DFT results

Within PBEsol, SrCo2 (Fd-3m) is found to have a magnetization M of 0.81 Bohr magnetons per atom.
Within MS2, CrAgSeTe (#160) (+1.5% biaxial strain in the (0001) plane) is found to have a magnetization M of 0.75 Bohr magnetons per atom.